Simulation summary

At the TASK level, interstitial O near the interfaces of the HfO2/SiO2 stack on Si(110) (3.3 Å into the Si from interface 1, the upper (110) face of Si against SiO2, bonded to 2 Si at charge 0) (remark: one site in one model; shallow levels aren't counted) shows a defect charge stable across the Si bandgap of 0.00 e.
According to r2SCAN+rVV10 with spin–orbit coupling, Fe on Te's site in free-standing monolayer 2H-MoTe2 (remark: such values missed their lab check) has a (+/0) CTL above the VBM of 0.16 eV, a (+/0) CTL below the CBM of 0.87 eV, a (+1/0) transition level referenced to vacuum of -4.78 eV, a (0/−) CTL above the VBM of 0.82 eV, a (0/−) CTL below the CBM of 0.21 eV and a (0/-1) transition level referenced to vacuum of -4.12 eV.
According to r2SCAN, threefold-coordinated Ge (three Ge neighbours) with added F near the interface of nitrogen-incorporated GeO2 on Ge(001) (at a depth of 0.9 Å in the Ge from interface 2) (remark: one site in one model; shallow levels aren't counted; a lower structure may be missing) has a defect charge stable across the Ge bandgap of 0.00 e.
According to binary-encounter-Bethe (BEB) theory on G0W0 levels//ωB97X-D3(BJ), gaseous Zr(CH2Ph)Cl3 (name: (benzyl)trichlorozirconium) (remark: not checked against measurements) has an electron-impact ionization rate constant (Maxwellian EEDF, T_e = 2 eV) of 8.7e-16 m³/s, an electron-impact ionization rate constant (Maxwellian EEDF, T_e = 3 eV) of 7e-15 m³/s, an electron-impact ionization rate constant (Maxwellian EEDF, T_e = 5 eV) of 4.5e-14 m³/s and an electron-impact ionization rate constant (Maxwellian EEDF, T_e = 10 eV) of 2.3e-13 m³/s.
According to PBE0-D3(BJ)/SMD//B3LYP-D4, the aqueous cleavage of the Si-P bond of SiF3-PH2 (a cluster model of phosphorus-doped silicon) by F⁻ (3 additional explicit water molecules, 1 M etchant, associative mechanism) (remark: this method missed its lab check) has a Gibbs energy of activation at 25 °C taken as the largest increase from the reactants or any preceding minimum of 52.4 kJ/mol and a log10 of the reaction rate per bond in 1/s from the Eyring equation at 25 °C with 1 M etchant of 3.6.
At the HSE06 level, a silicon dangling bond bonded to three N with Sb substituted for the silicon atom, near the interface of Si3N4 on the polar faces of GaN (a-Si3N4/GaN(000-1) N-face, interface 2, 5.1 Å into the a-Si3N4) (remark: one site in one model; a metastable level; the glass itself may hold the carrier; the carrier is trapped on other atoms nearby; this method missed its lab check) shows a Fermi level position above the GaN VBM where the stable charge state changes between +1 and 0 of 0.92 eV.
According to HSE06 (relaxed in HSE06), H interstitial in amorphous In-Y-O (In:Y = 5:1) (mean across sites) (remark: a learned potential made the glass; not checked against measurements; leaves out levels buried in the valence band, so may be too shallow; some of its traps are shallow in r2SCAN, and may ionise in a larger cell) has a filled Kohn–Sham defect state relative to the conduction-band bottom, charge -1, hydroxyl neighbouring two trapped electrons of -0.85 eV.
At the r2SCAN molecular dynamics level, one impact of a neutral 50 eV Ar atom on Si(111), with one H on each top Si atom, after 7.8 exchanges per nm² of H for F (incident along the normal, on a line that passes 1.72 Å from F 1.6 Å above the top and 1.72 Å from Si at the top, slab at 0 K, at the moment of the greatest force on the projectile) (remark: one trajectory, not a mean) shows a force acting on the projectile of 69.2 eV/Å, a nearest-neighbour projectile–Si separation d_NN of 1.39 Å and a projectile KE of 12.83 eV.
At the rev-vdW-DF2 with spin-orbit coupling level, a bilayer of GaSe-type GaInSe2 (Se-Ga-In-Se from the bottom) in AbbA BaaB stacking (sites lettered from the bottom, anions in capitals) (remark: not checked against measurements) shows a valence band maximum with respect to the top-side vacuum level, at 0.19 of the Γ→K distance of -5.927 eV, a layer 1 contribution to the VBM (layers counted from the bottom) of 37 %, a layer 2 contribution to the VBM (layers counted from the bottom) of 63 %, a CBM energy at the Γ point referenced to the top-surface vacuum level of -5.014 eV, a wavefunction weight on layer 1 from the bottom at the conduction band edge E_c of 61 % and a wavefunction weight on layer 2 from the bottom at the conduction band edge E_c of 39 %.
According to r2SCAN + T-matrix and Boltzmann transport, cobalt on the aluminum site in AlSb (charge state -1, 3 unpaired electrons, free-carrier scattering neglected, defect concentration 1 × 10²⁰ cm⁻³) (remark: this method missed its lab check on dopants that give free carriers; leaves out scattering by the defect's spin or reorientation) has an average mass-only phonon-defect scattering rate at 0.5 THz of 0.0048 ns⁻¹, an average mass-only phonon-defect scattering rate at 1 THz of 0.11 ns⁻¹, an average mass-only phonon-defect scattering rate at 1.5 THz of 1.4 ns⁻¹, an average mass-only phonon-defect scattering rate at 2 THz of 6.1 ns⁻¹ and an average mass-only phonon-defect scattering rate at 3 THz of 4.1 ns⁻¹.
At the r2SCAN level, Sn_Si near the Si4O5N2/Si(001) interface (1.2 Å into the amorphous Si4O5N2 from interface 2, at a site bonded to 1 N + 3 O, Fermi level at the VBM of Si, against grey Sn and Si) (remark: one site in one model; not checked against measurements) shows a defect formation energy E_f for q = -1 of 5.97 eV.
According to r2SCAN, C on O's site with added H near the interface of amorphous SiO2 on β-Ga2O3(-201) (3.2 Å into the β-Ga2O3 from interface 1) (remark: one site in one model; the passivant doesn't stay bonded at the defect; its depth differs with its charge; not checked against measurements) has a binding energy (positive if bound) relative to interstitial H 5.2 Å into the β-Ga2O3 (Fermi level at the CBM of β-Ga2O3) of 0.77 eV.
At the PBE0-D3(BJ)//ωB97X-D3(BJ) level, the gas-phase protolysis WH2Cp2 + CH3SH → WH2(CH3S)Cp + CpH (remark: the same calculation in ωB97M-V missed its lab check on activation energies; the saddle lies below the separated products; part of the path wasn't followed, so the barrier may be higher) shows an activation enthalpy at 298 K relative to the separated reactants on the singlet surface of 114.8 kJ/mol.
According to r2SCAN+rVV10//rev-vdW-DF2, the surface reaction SiHF2_ads → SiF2_ads + H_ads on single-crystal Rh(100) (remark: not checked against measurements) has a ΔE of reaction with adsorbates at infinite separation of -1.17 eV.
According to rev-vdW-DF2, one Re atom on free-standing monolayer 1H-TaS2 with O in place of one S of the upper face (where it lands from above) has a Re magnetic moment (Hirshfeld) of 0.00 μ_B and a total magnetization of 0.0 μ_B.
According to LC-ωPBE-D3(BJ)/SMD//B3LYP-D4, the H3PO4-promoted hydrolytic cleavage of the SiF2-NH bond (Si–N) in cyclic SiF2NH(SiH2NH)3 (a cluster model for silicon nitride) in water (3 additional explicit water molecules, 1 M etchant, associative mechanism) (remark: this method missed its lab check; the change with temperature is unreliable; ωB97M-V's Si-N barriers are far below those from measured etch rates) has a log10 of the reaction rate per bond in 1/s from the Eyring equation at 80 °C with 1 M etchant of 1.2 and a log10 of the reaction rate per bond in 1/s from the Eyring equation at 160 °C with 1 M etchant of 3.4.
At the DD-r2SCAN level, niobium on the germanium site in tetragonal GeO2 (lowest formation energy configuration for each q) (remark: not checked against measurements) shows a lowest diagonal component of the elastic dipole tensor in its principal axes, for charge state +1 and a Fermi level at the valence band edge (positive if it swells the crystal) of 11.2 eV, an intermediate principal double-force moment of the defect (elastic dipole, positive = expansive), charge +1, Fermi level at the top of the valence band of 12.4 eV and a largest principal value of the elastic dipole tensor in charge state +1 with the Fermi level at the VBM (positive for lattice expansion) of 16.5 eV.
At the r2SCAN level, W on Hf's site near the interface of monoclinic HfO2(001) on amorphous SiO2 (1.1 Å into the monoclinic HfO2 layer from interface 2, 7-fold coordinated by O) (remark: one site in one model; a metastable level in HSE06; includes a wider rearrangement of the stack; the same calculation in HSE06 missed its lab check) shows a CTL (0/-2) relative to the m-HfO2 VBM of 4.39 eV.
At the binary-encounter-Bethe (BEB) theory on G0W0 levels//ωB97X-D3(BJ) level, gaseous GeH2F2 (name: difluorogermane) (remark: not checked against measurements) shows a total electron ionization cross section at 15 eV of 0.118 Å², a total electron ionization cross section at 20 eV of 1.14 Å², a total electron ionization cross section at 30 eV of 3.08 Å², a total electron ionization cross section at 50 eV of 4.96 Å², a total electron ionization cross section at 70 eV of 5.63 Å² and a total electron ionization cross section at 100 eV of 5.83 Å².
At the rev-vdW-DF2 level, the reaction Cu(cod)* → Cu(cyclo[CH2CH2CHCHCH2CHCHCH])* + H* on Al/Cu-terminated η2-CuAl(001) (axes b < c < a) (cod: 1,5-cyclooctadiene) (remark: the barrier may be too low, as DFT didn't follow the whole path) shows a C-H separation at the saddle point for the dissociating bond of 1.47 Å, a magnitude of the TS imaginary frequency with the slab atoms held fixed of 987 cm⁻¹, a Q_ads^TS (Bader, net) of -1.14 e and a ΔE_ZPE‡ for the forward reaction of -0.17 eV.
According to r2SCAN on r2SCAN+rVV10 geometries, a C atom (bonded to O and Co) of intact adsorbed Co(CO)3(NO) on uncovered (0001) face of ruthenium (surface coverage 0.99 nm⁻²) (remark: partly dissociated, with a bond stretched by over 18%) has a ground-state Bader charge of C of 1.00 e, a final-state Bader charge of C, including the core-hole charge of 0.38 e and an adsorbate's uptake of Bader electrons in response to core ionisation (overstates the charge transfer) of 0.93.
According to r2SCAN, an O vacancy holding one H in amorphous In-Ga-Sn-Zn oxide (In:Ga:Sn:Zn = 2:1:1:2) (mean over sites) (remark: a learned potential made the glass; not checked against measurements) has a min. hopping barrier (single hop), H moving among metals, charge state +1 of 1.49 eV.
According to r2SCAN+rVV10, the reaction Zr(PMe3)* + 4 F* → Zr vacancy + ZrF4(PMe3)(g) at a top Zr atom (originally bonded to 6 F) on amorphous-phase ZrF4 (surface area of 1.39 nm² per cell) (remark: not checked against measurements; one site of one small amorphous model) has a desorption energy of the volatile etch product of 3.56 eV.
At the dielectric-dependent range-separated hybrid r2SCAN level, an adatom of Nb on free-standing monolayer 2H-WSe2 (remark: the same atoms are lower as another defect; such values missed their lab check) shows a (+/0) CTL above the VBM of 1.15 eV, a (+/0) CTL below the CBM of 1.43 eV, a (+1/0) transition level referenced to vacuum of -4.62 eV, a (0/−) CTL above the VBM of 2.30 eV, a (0/−) CTL below the CBM of 0.27 eV and a (0/-1) transition level referenced to vacuum of -3.46 eV.
According to DLPNO-CCSD(T)/CBS//B3LYP-D4 plus ωB97M-V/SMD solvation, the wet-etch step in which HF in water breaks the Ge-O bond of Ge(OH)3-OSiH3 (cluster model of the oxide formed on SiGe) (no added explicit water, 1 mol L⁻¹ etchant, associative reaction path) (remark: this method missed its lab check) has a Gibbs energy of activation at 25 °C taken as the largest increase from the reactants or any preceding minimum of 89.0 kJ/mol and a log10 of the reaction rate per bond in 1/s from the Eyring equation at 25 °C with 1 M etchant of -2.8.
According to PBEsol on HSE06 geometries, a defect pair of barium on the hafnium site and tin on the hafnium site in monoclinic HfO2 (charge -1, spin 1/2, about C1 symmetry, nucleus: Sn with 6 O at 1.99 to 2.15 Å, part of the defect, 2.91 Å from the atom with the most spin) (remark: the isotropic part lacks core polarization) has a Fermi contact term of the ¹¹⁹Sn hyperfine interaction of 104 MHz and an A_dip(¹¹⁹Sn) (A∥ = A_iso + 2A_dip) of 3.43 MHz.
According to r2SCAN+rVV10, a single Sn adatom at a close-packed step of V(110) (remark: this method missed its lab check on metal adatoms) has an E_ad at the lower side of the step edge (isolated-atom reference, negative = stable) of -4.961 eV.
At the ωB97M-V/SMD//B3LYP-D4 level, the H2O2-induced oxidation in water of the Zn–S linkage in a Zn(OH)(H2O)2–SH cluster representing ZnS (3 additional explicit water molecules, 1 M etchant, stepwise oxidation) (remark: this method missed its lab check; probably too high, as this functional overestimates saddles with a long O-O bond; includes the metal's uptake of water; the metal may hold too few waters) shows a Gibbs energy of the second transition state relative to the separated reactants (Zn-O forms, S-O forms, Zn-S breaks, O-O breaks and H transfer, 25 °C) of 122.3 kJ/mol.
According to harmonic transition-state theory on rev-vdW-DF2, H2(a) → 2 H(a) over Ir(111) predosed with Cl to 7.8 atoms/nm² (in-plane cell area 1.03 nm²) (remark: this method missed its lab check on clean surfaces' barriers; the search may have missed a lower arrangement of the layer; no saddle was found on the path) has a log10 k_f(200 °C) in s⁻¹ of 11.7, a log10 k_f(300 °C) in s⁻¹ of 12.1, a log10 k_f(400 °C) in s⁻¹ of 12.3, a common logarithm of the rate constant of the back reaction in s⁻¹ per site, at 300 °C and unit coverages of 11.1 and a log10 of the unblocked reaction probability per gas-surface encounter at 300 °C (no blocking by the layer) of -1.7.
At the HSE06 level, palladium on the aluminum site in corundum (Al2O3) (charge -2, spin 1/2, about C1 symmetry, nucleus: Pd with 6 O at 2.07 to 2.43 Å, part of the defect and with the most spin) (remark: transition-metal guests' couplings missed their lab check; the orbital term is left out, and may be large) shows a ¹⁰⁵Pd isotropic hyperfine parameter a of 105 MHz and an anisotropic hyperfine parameter b for ¹⁰⁵Pd (A∥ = a + 2b) of -44.4 MHz.
According to RPBE on rescaled r2SCAN geometries, a freestanding 1.12-nm-thick (101)-oriented thin film of CuAl2 in No. 140 (atomic layers: 18, termination: Al on Cu (both surfaces), as-cut outer layer spacing: 0.34 Å, adsorbate: Cl (ordered, top surface), coverage: 4.3 atoms/nm², temperature: 300 K, current direction: [010]) (remark: not checked against measurements) has a ballistic conductance per unit width for a Fermi level shift of -0.2 eV of 8.55 G₀/nm, a ballistic conductance per unit width for a Fermi level shift of -0.1 eV of 7.81 G₀/nm, a ballistic conductance per unit width for a Fermi level shift of +0.1 eV of 7.22 G₀/nm and a ballistic conductance per unit width for a Fermi level shift of +0.2 eV of 7.31 G₀/nm.
According to rev-vdW-DF2, one rhodium atom incorporated in delta-phase Ni2Si at the silicon lattice site 3.5 Å below the (100) surface terminated by nickel (shortest axis b, longest axis c) (remark: this method missed its lab check on pure metals; the clean slab may be magnetic) has a substitution energy E_sub (Rh on the Si site, elemental solid reference states) of 2.50 eV.